Computed values

MgCdSe2 (P3m1), (11-20) surface, 4.3 Å film by DFT (PBE) → ionization potential 6.2 eV